Relaxed structures from a DFT study of an ordered alloy with Mo on 1 of 16 W sites in W (Im-3m); neutral W15Mo cell of symmetry Pm-3m, in tension along [100]

They can include metastable forms, forms that only their symmetry keeps from distorting, and reference structures, such as a clean host or a free molecule. Many lattices were held, and may come from another functional.

The crystal with its guest (W15Mo), relaxed in r2SCAN with the lattice free:
{"group": "Pm-3m", "cell": {"a": 6.332}, "sites": [["Mo", "1a", 0, 0, 0], ["W", "1b", 0.5, 0.5, 0.5], ["W", "3c", 0, 0.5, 0.5], ["W", "3d", 0, 0, 0.5], ["W", "8g", 0.2499, 0.2499, 0.2499]]}

The crystal with its guest (W15Mo), relaxed in r2SCAN with its tensile strain held at 1% and its other strains free:
{"group": "P4/mmm", "cell": {"a": 6.315, "c": 6.395}, "sites": [["Mo", "1a", 0, 0, 0], ["W", "1b", 0, 0, 0.5], ["W", "1c", 0.5, 0.5, 0], ["W", "1d", 0.5, 0.5, 0.5], ["W", "2e", 0, 0.5, 0.5], ["W", "2f", 0, 0.5, 0], ["W", "8r", 0.2499, 0.2499, 0.2499]]}

The crystal with its guest (W15Mo), relaxed in r2SCAN with its tensile strain held at 2.5% and its other strains free:
{"group": "P4/mmm", "cell": {"a": 6.289, "c": 6.49}, "sites": [["Mo", "1a", 0, 0, 0], ["W", "1b", 0, 0, 0.5], ["W", "1c", 0.5, 0.5, 0], ["W", "1d", 0.5, 0.5, 0.5], ["W", "2e", 0, 0.5, 0.5], ["W", "2f", 0, 0.5, 0], ["W", "8r", 0.2499, 0.2499, 0.2499]]}

The crystal with its guest (W15Mo), relaxed in r2SCAN with its tensile strain held at 5% and its other strains free:
{"group": "P4/mmm", "cell": {"a": 6.248, "c": 6.648}, "sites": [["Mo", "1a", 0, 0, 0], ["W", "1b", 0, 0, 0.5], ["W", "1c", 0.5, 0.5, 0], ["W", "1d", 0.5, 0.5, 0.5], ["W", "2e", 0, 0.5, 0.5], ["W", "2f", 0, 0.5, 0], ["W", "8r", 0.2499, 0.2499, 0.25]]}

The crystal with its guest (W15Mo), relaxed in r2SCAN with its tensile strain held at 7.5% and its other strains free:
{"group": "P4/mmm", "cell": {"a": 6.207, "c": 6.806}, "sites": [["Mo", "1a", 0, 0, 0], ["W", "1b", 0, 0, 0.5], ["W", "1c", 0.5, 0.5, 0], ["W", "1d", 0.5, 0.5, 0.5], ["W", "2e", 0, 0.5, 0.5], ["W", "2f", 0, 0.5, 0], ["W", "8r", 0.2499, 0.2499, 0.2501]]}

The crystal with its guest (W15Mo), relaxed in r2SCAN with its tensile strain held at 10% and its other strains free:
{"group": "P4/mmm", "cell": {"a": 6.162, "c": 6.965}, "sites": [["Mo", "1a", 0, 0, 0], ["W", "1b", 0, 0, 0.5], ["W", "1c", 0.5, 0.5, 0], ["W", "1d", 0.5, 0.5, 0.5], ["W", "2e", 0, 0.5, 0.5], ["W", "2f", 0, 0.5, 0], ["W", "8r", 0.25, 0.25, 0.2503]]}

The crystal with its guest (W15Mo), relaxed in r2SCAN with its tensile strain held at 12.5% and its other strains free:
{"group": "P4/mmm", "cell": {"a": 6.109, "c": 7.123}, "sites": [["Mo", "1a", 0, 0, 0], ["W", "1b", 0, 0, 0.5], ["W", "1c", 0.5, 0.5, 0], ["W", "1d", 0.5, 0.5, 0.5], ["W", "2e", 0, 0.5, 0.5], ["W", "2f", 0, 0.5, 0], ["W", "8r", 0.25, 0.25, 0.2506]]}

The crystal with its guest (W15Mo), relaxed in r2SCAN with its tensile strain held at 17.5% and its other strains free:
{"group": "P4/mmm", "cell": {"a": 6.0, "c": 7.44}, "sites": [["Mo", "1a", 0, 0, 0], ["W", "1b", 0, 0, 0.5], ["W", "1c", 0.5, 0.5, 0], ["W", "1d", 0.5, 0.5, 0.5], ["W", "2e", 0, 0.5, 0.5], ["W", "2f", 0, 0.5, 0], ["W", "8r", 0.25, 0.25, 0.2518]]}

The crystal with its guest (W15Mo), relaxed in r2SCAN with its tensile strain held at 20% and its other strains free:
{"group": "P4/mmm", "cell": {"a": 5.934, "c": 7.598}, "sites": [["Mo", "1a", 0, 0, 0], ["W", "1b", 0, 0, 0.5], ["W", "1c", 0.5, 0.5, 0], ["W", "1d", 0.5, 0.5, 0.5], ["W", "2e", 0, 0.5, 0.5], ["W", "2f", 0, 0.5, 0], ["W", "8r", 0.25, 0.25, 0.2521]]}

The crystal with its guest (W15Mo), relaxed in r2SCAN with its tensile strain held at 15% and its other strains free:
{"group": "P4/mmm", "cell": {"a": 6.055, "c": 7.281}, "sites": [["Mo", "1a", 0, 0, 0], ["W", "1b", 0, 0, 0.5], ["W", "1c", 0.5, 0.5, 0], ["W", "1d", 0.5, 0.5, 0.5], ["W", "2e", 0, 0.5, 0.5], ["W", "2f", 0, 0.5, 0], ["W", "8r", 0.25, 0.25, 0.2516]]}

The crystal with its guest (W15Mo), relaxed in PBEsol with the lattice free:
{"group": "Pm-3m", "cell": {"a": 6.304}, "sites": [["Mo", "1a", 0, 0, 0], ["W", "1b", 0.5, 0.5, 0.5], ["W", "3c", 0, 0.5, 0.5], ["W", "3d", 0, 0, 0.5], ["W", "8g", 0.2498, 0.2498, 0.2498]]}

The crystal with its guest (W15Mo), relaxed in PBEsol with its tensile strain held at 1% and its other strains free:
{"group": "P4/mmm", "cell": {"a": 6.286, "c": 6.367}, "sites": [["Mo", "1a", 0, 0, 0], ["W", "1b", 0, 0, 0.5], ["W", "1c", 0.5, 0.5, 0], ["W", "1d", 0.5, 0.5, 0.5], ["W", "2e", 0, 0.5, 0.5], ["W", "2f", 0, 0.5, 0], ["W", "8r", 0.2498, 0.2498, 0.2498]]}

The crystal with its guest (W15Mo), relaxed in PBEsol with its tensile strain held at 2.5% and its other strains free:
{"group": "P4/mmm", "cell": {"a": 6.259, "c": 6.462}, "sites": [["Mo", "1a", 0, 0, 0], ["W", "1b", 0, 0, 0.5], ["W", "1c", 0.5, 0.5, 0], ["W", "1d", 0.5, 0.5, 0.5], ["W", "2e", 0, 0.5, 0.5], ["W", "2f", 0, 0.5, 0], ["W", "8r", 0.2498, 0.2498, 0.2499]]}

The crystal with its guest (W15Mo), relaxed in PBEsol with its tensile strain held at 5% and its other strains free:
{"group": "P4/mmm", "cell": {"a": 6.218, "c": 6.62}, "sites": [["Mo", "1a", 0, 0, 0], ["W", "1b", 0, 0, 0.5], ["W", "1c", 0.5, 0.5, 0], ["W", "1d", 0.5, 0.5, 0.5], ["W", "2e", 0, 0.5, 0.5], ["W", "2f", 0, 0.5, 0], ["W", "8r", 0.2499, 0.2499, 0.25]]}

The crystal with its guest (W15Mo), relaxed in PBEsol with its tensile strain held at 7.5% and its other strains free:
{"group": "P4/mmm", "cell": {"a": 6.176, "c": 6.777}, "sites": [["Mo", "1a", 0, 0, 0], ["W", "1b", 0, 0, 0.5], ["W", "1c", 0.5, 0.5, 0], ["W", "1d", 0.5, 0.5, 0.5], ["W", "2e", 0, 0.5, 0.5], ["W", "2f", 0, 0.5, 0], ["W", "8r", 0.2499, 0.2499, 0.2501]]}

The crystal with its guest (W15Mo), relaxed in PBEsol with its tensile strain held at 10% and its other strains free:
{"group": "P4/mmm", "cell": {"a": 6.129, "c": 6.935}, "sites": [["Mo", "1a", 0, 0, 0], ["W", "1b", 0, 0, 0.5], ["W", "1c", 0.5, 0.5, 0], ["W", "1d", 0.5, 0.5, 0.5], ["W", "2e", 0, 0.5, 0.5], ["W", "2f", 0, 0.5, 0], ["W", "8r", 0.2499, 0.2499, 0.2503]]}

The crystal with its guest (W15Mo), relaxed in PBEsol with its tensile strain held at 12.5% and its other strains free:
{"group": "P4/mmm", "cell": {"a": 6.075, "c": 7.092}, "sites": [["Mo", "1a", 0, 0, 0], ["W", "1b", 0, 0, 0.5], ["W", "1c", 0.5, 0.5, 0], ["W", "1d", 0.5, 0.5, 0.5], ["W", "2e", 0, 0.5, 0.5], ["W", "2f", 0, 0.5, 0], ["W", "8r", 0.25, 0.25, 0.2505]]}

The crystal with its guest (W15Mo), relaxed in PBEsol with its tensile strain held at 15% and its other strains free:
{"group": "P4/mmm", "cell": {"a": 6.017, "c": 7.25}, "sites": [["Mo", "1a", 0, 0, 0], ["W", "1b", 0, 0, 0.5], ["W", "1c", 0.5, 0.5, 0], ["W", "1d", 0.5, 0.5, 0.5], ["W", "2e", 0, 0.5, 0.5], ["W", "2f", 0, 0.5, 0], ["W", "8r", 0.25, 0.25, 0.251]]}

The crystal with its guest (W15Mo), relaxed in PBEsol with its tensile strain held at 17.5% and its other strains free:
{"group": "P4/mmm", "cell": {"a": 5.956, "c": 7.408}, "sites": [["Mo", "1a", 0, 0, 0], ["W", "1b", 0, 0, 0.5], ["W", "1c", 0.5, 0.5, 0], ["W", "1d", 0.5, 0.5, 0.5], ["W", "2e", 0, 0.5, 0.5], ["W", "2f", 0, 0.5, 0], ["W", "8r", 0.2499, 0.2499, 0.2513]]}

The crystal with its guest (W15Mo), relaxed in PBEsol with its tensile strain held at 13.7% and its other strains free:
{"group": "P4/mmm", "cell": {"a": 6.047, "c": 7.168}, "sites": [["Mo", "1a", 0, 0, 0], ["W", "1b", 0, 0, 0.5], ["W", "1c", 0.5, 0.5, 0], ["W", "1d", 0.5, 0.5, 0.5], ["W", "2e", 0, 0.5, 0.5], ["W", "2f", 0, 0.5, 0], ["W", "8r", 0.25, 0.25, 0.2511]]}

The crystal with its guest (W15Mo), relaxed in RPBE with the lattice free:
{"group": "Pm-3m", "cell": {"a": 6.389}, "sites": [["Mo", "1a", 0, 0, 0], ["W", "1b", 0.5, 0.5, 0.5], ["W", "3c", 0, 0.5, 0.5], ["W", "3d", 0, 0, 0.5], ["W", "8g", 0.2498, 0.2498, 0.2498]]}

The crystal with its guest (W15Mo), relaxed in RPBE with its tensile strain held at 1% and its other strains free:
{"group": "P4/mmm", "cell": {"a": 6.371, "c": 6.453}, "sites": [["Mo", "1a", 0, 0, 0], ["W", "1b", 0, 0, 0.5], ["W", "1c", 0.5, 0.5, 0], ["W", "1d", 0.5, 0.5, 0.5], ["W", "2e", 0, 0.5, 0.5], ["W", "2f", 0, 0.5, 0], ["W", "8r", 0.2498, 0.2498, 0.2499]]}

The crystal with its guest (W15Mo), relaxed in RPBE with its tensile strain held at 2.5% and its other strains free:
{"group": "P4/mmm", "cell": {"a": 6.344, "c": 6.548}, "sites": [["Mo", "1a", 0, 0, 0], ["W", "1b", 0, 0, 0.5], ["W", "1c", 0.5, 0.5, 0], ["W", "1d", 0.5, 0.5, 0.5], ["W", "2e", 0, 0.5, 0.5], ["W", "2f", 0, 0.5, 0], ["W", "8r", 0.2499, 0.2499, 0.2499]]}

The crystal with its guest (W15Mo), relaxed in RPBE with its tensile strain held at 5% and its other strains free:
{"group": "P4/mmm", "cell": {"a": 6.301, "c": 6.708}, "sites": [["Mo", "1a", 0, 0, 0], ["W", "1b", 0, 0, 0.5], ["W", "1c", 0.5, 0.5, 0], ["W", "1d", 0.5, 0.5, 0.5], ["W", "2e", 0, 0.5, 0.5], ["W", "2f", 0, 0.5, 0], ["W", "8r", 0.2499, 0.2499, 0.25]]}

The crystal with its guest (W15Mo), relaxed in RPBE with its tensile strain held at 7.5% and its other strains free:
{"group": "P4/mmm", "cell": {"a": 6.261, "c": 6.868}, "sites": [["Mo", "1a", 0, 0, 0], ["W", "1b", 0, 0, 0.5], ["W", "1c", 0.5, 0.5, 0], ["W", "1d", 0.5, 0.5, 0.5], ["W", "2e", 0, 0.5, 0.5], ["W", "2f", 0, 0.5, 0], ["W", "8r", 0.2499, 0.2499, 0.2501]]}

The crystal with its guest (W15Mo), relaxed in RPBE with its tensile strain held at 10% and its other strains free:
{"group": "P4/mmm", "cell": {"a": 6.213, "c": 7.028}, "sites": [["Mo", "1a", 0, 0, 0], ["W", "1b", 0, 0, 0.5], ["W", "1c", 0.5, 0.5, 0], ["W", "1d", 0.5, 0.5, 0.5], ["W", "2e", 0, 0.5, 0.5], ["W", "2f", 0, 0.5, 0], ["W", "8r", 0.25, 0.25, 0.2503]]}

The crystal with its guest (W15Mo), relaxed in RPBE with its tensile strain held at 12.5% and its other strains free:
{"group": "P4/mmm", "cell": {"a": 6.158, "c": 7.187}, "sites": [["Mo", "1a", 0, 0, 0], ["W", "1b", 0, 0, 0.5], ["W", "1c", 0.5, 0.5, 0], ["W", "1d", 0.5, 0.5, 0.5], ["W", "2e", 0, 0.5, 0.5], ["W", "2f", 0, 0.5, 0], ["W", "8r", 0.25, 0.25, 0.2506]]}

The crystal with its guest (W15Mo), relaxed in RPBE with its tensile strain held at 17.5% and its other strains free:
{"group": "P4/mmm", "cell": {"a": 6.042, "c": 7.507}, "sites": [["Mo", "1a", 0, 0, 0], ["W", "1b", 0, 0, 0.5], ["W", "1c", 0.5, 0.5, 0], ["W", "1d", 0.5, 0.5, 0.5], ["W", "2e", 0, 0.5, 0.5], ["W", "2f", 0, 0.5, 0], ["W", "8r", 0.25, 0.25, 0.2516]]}

The crystal with its guest (W15Mo), relaxed in RPBE with its tensile strain held at 15% and its other strains free:
{"group": "P4/mmm", "cell": {"a": 6.101, "c": 7.347}, "sites": [["Mo", "1a", 0, 0, 0], ["W", "1b", 0, 0, 0.5], ["W", "1c", 0.5, 0.5, 0], ["W", "1d", 0.5, 0.5, 0.5], ["W", "2e", 0, 0.5, 0.5], ["W", "2f", 0, 0.5, 0], ["W", "8r", 0.25, 0.25, 0.2515]]}
